Calculated properties

(NO₂)Zr₄(NO₃)(PO₄)(SO₄)F₁₁ in P1, #1 | HSEsol | volume 20.2 Å³/atom
LiMg8Mn2ScV3O15 in Cm | r2SCAN+U | energy of formation -2.74 eV/atom
Y₂MoO₇ in P2₁2₁2, #18 | r2SCAN+rVV10 | volume 13.2 Å³/atom
Ba2Ni2O5 in R-3m | r2SCAN+U | shear modulus 36 GPa | Young's modulus 96 GPa
Ti₃Cr₂MnGe₃ in Amm2, #38 | DFT-r2SCAN | net moment 0.65 μB/atom
KBiMgIrO6 in R3 | DFT-HSE06 | volume 12.7 Å³/atom
Ca₂Cu₃Mn₃Tc₈O₂₄ in Pm3̄, #200 | r2SCAN+U (remark: the magnetic order is undecided) | largest atomic moment 4.08 μB | magnetisation 0.16 T | lead of parallel spins over the best other order -177 meV per magnetic atom
Li₂B₃O₄N in I4̄m2, #119 | DFT-r2SCAN | density 3.03 g/cm³ | energy above competing phases 150 meV/atom | cohesive energy 5.96 eV/atom
SrZr₂As₃ in P3̄m1, #164 | the RPA on formation and cohesion (on r2SCAN's orbitals) (remark: from hcp Zr) | formation energy by the RPA -1.25 eV per atom
Co₃WN₅ in P3m1, #156 | DFT-r2SCAN | energy of formation -0.01 eV/atom
FeMoO₃ in C2/m, #12 | DFT-HSE06 | theoretical band gap 1.14 eV
CeLu₂MgN₄ in Cmmm, #65 | AFQMC on the volume (with the RPA's size correction) | volume by AFQMC 13.72 Å³ per atom | correction by AFQMC to the volume 1.6 % | bulk modulus by AFQMC 159 GPa